{"compound": "a-GaZnO (Ga:Zn = 5:1)", "system": "O atom (neighbours Ga at 1.90 Å (which has 4 O), Ga at 1.90 Å (3 O), Ga at 2.01 Å (5 O); 2.61 Å from the defect) at an O vacancy (charge +1; the missing O was bonded to 1 Ga and 2 Zn; nearest metals Ga at 1.9 Å, Zn at 2.3 Å, Zn at 2.5 Å, Ga at 3.3 Å and Ga at 3.5 Å)", "method": "LAK on r2SCAN geometries", "remark": "not checked against measurements; a learned potential made the glass; this form is never the stable one in HSE06", "isotropic ¹⁷O hyperfine coupling [MHz]": -73.6, "principal ¹⁷O hyperfine value (smallest in size) [MHz]": -61.5, "principal ¹⁷O hyperfine value (middle in size) [MHz]": -61.8, "principal ¹⁷O hyperfine value (largest in size) [MHz]": -97.6}
{"compound": "a-InGaO (In:Ga = 3:1)", "system": "O atom (neighbours In at 2.04 Å (which has 6 O), In at 2.09 Å (5 O), In at 2.13 Å (6 O); 3.0 Å from the defect) at an O vacancy (charge +1; the missing O was bonded to 1 In and 2 Ga; nearest metals Ga at 1.7 Å, Ga at 2.2 Å, In at 2.2 Å, In at 3.2 Å and Ga at 3.2 Å)", "method": "HSE06 on r2SCAN geometries", "remark": "not checked against measurements; a learned potential made the glass; this form is never the stable one in HSE06", "isotropic ¹⁷O hyperfine coupling [MHz]": -30.9, "principal ¹⁷O hyperfine value (smallest in size) [MHz]": -21.9, "principal ¹⁷O hyperfine value (middle in size) [MHz]": -22.0, "principal ¹⁷O hyperfine value (largest in size) [MHz]": -48.7}
{"compound": "amorphous-phase Ga2O3", "system": "O atom (neighbours Ga at 1.86 Å (which has 4 O), Ga at 1.93 Å (3 O), Ga at 1.96 Å (6 O); 3.17 Å from the defect) at interstitial H (charge 0; as a hydroxyl; nearest metals Ga at 2.4 Å, Ga at 2.6 Å, Ga at 2.6 Å, Ga at 3.2 Å and Ga at 3.2 Å)", "method": "HSE06 on r2SCAN geometries", "remark": "not checked against measurements; a learned potential made the glass; this form is never the stable one in HSE06", "isotropic ¹⁷O hyperfine coupling [MHz]": -132, "principal ¹⁷O hyperfine value (smallest in size) [MHz]": -120, "principal ¹⁷O hyperfine value (middle in size) [MHz]": -121, "principal ¹⁷O hyperfine value (largest in size) [MHz]": -155}
{"compound": "a-InGaZnO4 at a low density of 5.24 g/cm³", "system": "O atom (neighbours Ga at 1.89 Å (which has 3 O), Zn at 1.99 Å (4 O), In at 2.16 Å (6 O), In at 2.39 Å (5 O); 3.27 Å from the defect) at an O vacancy (charge +1; the missing O was bonded to 1 In, 1 Ga and 1 Zn; nearest metals Ga at 1.7 Å, In at 2.2 Å, Zn at 3.0 Å, Zn at 3.4 Å and Zn at 3.8 Å)", "method": "HSE06 on r2SCAN geometries", "remark": "not checked against measurements; a learned potential made the glass; this form is never the stable one in HSE06", "isotropic ¹⁷O hyperfine coupling [MHz]": -28.2, "principal ¹⁷O hyperfine value (smallest in size) [MHz]": -17.3, "principal ¹⁷O hyperfine value (middle in size) [MHz]": -17.7, "principal ¹⁷O hyperfine value (largest in size) [MHz]": -49.5}